* β-trisilicon tetranitride, V_{N}-P_{Si}, charge 0, on the N site with 3 Si at 1.73 to 1.74 Å, atom: P with 3 N at 1.71 to 1.72 Å, part of the defect: PBEsol ΔSCF on r2SCAN geometries (remark: such values missed their lab check, which had only other elements) core-level P 2p binding-energy shift (relative to P on Si's site at charge +1) -2.68 eV
* S-doped GaN (P63mc, 2.78% of N sites substituted, 1.2×10²¹ cm⁻³), neutral dopants on a regular lattice, r2SCAN cell of the dopant-free crystal, SOC off: TASK on r2SCAN geometries (remark: not checked against measurements) computed band gap of the undoped host 2.987 eV
* gaseous GeMe3(O2CH)⁺, doublet, cation of: (formato)trimethylgermane: ωB97X-D3(BJ) Hirshfeld charge on the Ge atom 0.58 e, least positive Hirshfeld charge on one methyl ligand 0.08 e, most positive Hirshfeld charge on one methyl ligand 0.24 e, Hirshfeld charge on the formato ligand 0.02 e, Hirshfeld spin population on the Ge atom 0.12, lowest Hirshfeld spin population on one methyl ligand 0.04
* gas-phase reaction CH3C(CH3)NH → CH3CNH + CH3: a collision-limit estimate on ωB97M-V//PBE0-D3(BJ) with Lindemann falloff (remark: not checked against measurements) log10 of an upper bound on the rate constant in s⁻¹ (300 °C, in 100 Pa of N2) -15.1
* splitting of Si(OSiH3)3-OH (model cluster for SiO2) at its Si–O bond by the HF2⁻ anion together with the NH4⁺ cation in aqueous medium, associative mechanism, 3 additional explicit waters, preformed etchant complex at 1 mol/L: ωB97M-V/SMD//B3LYP-D4 (remark: this method missed its lab check) Gibbs energy barrier at 25 °C (largest rise from the reactants or any minimum reached first) 49.2 kJ/mol, log10 of the Eyring rate per bond in s⁻¹ (25 °C, 1 mol/L of preassociated etchant) 4.2
* rocksalt MgO with 1 Mg replaced by Be in a supercell of 16 formula units, (001)-oriented film under +1% biaxial strain, monoclinic Cm phase, pseudocubic axes with a ≤ b: DFT (LDA) (remark: not checked against measurements) lattice constant a 4.188 Å, lattice constant b 4.188 Å, lattice constant c 4.122 Å, volume per formula unit 18.07 Å³, largest deviation of a cell angle from 90° 0.2 degrees
* a-InGaZnO (In:Ga:Zn = 1:3:2), nearest metal to an H on metal at an O vacancy holding one H (charge -1; with two electrons trapped on metals): LAK on r2SCAN geometries (remark: such values missed their lab check; a learned potential made the glass; some sites may ionize in a larger cell; some sites aren't minima in HSE06; some sites include a lasting rearrangement of the glass; most sites are probably less stable than at charge +1) size of the quadrupole coupling C_Q of ⁶⁷Zn (mean over 6 sites where that is Zn) 26.3 MHz, size of the quadrupole coupling C_Q of ⁶⁷Zn (lowest of 6 sites where that is Zn) 11.7 MHz, size of the quadrupole coupling C_Q of ⁶⁷Zn (highest of 6 sites where that is Zn) 40.0 MHz, scatter (1σ) of the size of the quadrupole coupling C_Q of ⁶⁷Zn (over 6 sites where that is Zn) 9.8 MHz
* Σ3 [1-10] (22-1)/(001) asymmetrical tilt grain boundary in bcc tantalum: DFT-PBEsol (remark: not checked against measurements) work of separation 4.76 J/m²
* Ca and Ta co-doped wurtzite AlN (16.7% and 8.33% of cation sites, respectively), 0 GPa, one Al36Ca8Ta4N48 quasirandom supercell, lowest of the unconstrained ferroelectric switching paths found, 48 formula units: r2SCAN+rVV10 volume per cation site (at the transition state) 23.66 Å³, c/a ratio (at the transition state) 1.597, computed band gap (at the transition state) 2.3 eV
* orthorhombic Rh5Zr3 [Cmcm, orthorhombic], cell edges ordered b < c < a: DFT-r2SCAN lattice constant a 8.719 Å, lattice constant b 7.006 Å, lattice constant c 8.620 Å
* the gas-phase reaction AlH2(NEt2) → AlH + HNEt2: ωB97M-V//PBE0-D3(BJ) (remark: not checked against measurements; the program warned about an electronic state) activation enthalpy at 298 K (one step) 284.5 kJ/mol, Gibbs energy of activation at 298 K and 1 bar (one step) 283 kJ/mol, Gibbs energy of activation at 500 K and 1 bar (one step) 282 kJ/mol, Gibbs energy of activation at 700 K and 1 bar (one step) 282 kJ/mol
* gaseous Te(NCO)2⁻, doublet, anion of: bis(isocyanato)tellurium: ωB97X-D3(BJ) Te-N distance (center to ligand) 2.222 Å, N-Te-N angle 180 degrees